At the PET-OMat-S (machine-learned potential) level, cesium lithium phosphide (CsLi2P) in R-3m shows an isotropic shear modulus μ (Hill approximation) of 9.28 GPa, an E_Hill of 24.10 GPa, a c11 of 60.10 GPa, a c12 of 14.82 GPa, a c13 of 2.52 GPa and a c33 of 31.97 GPa.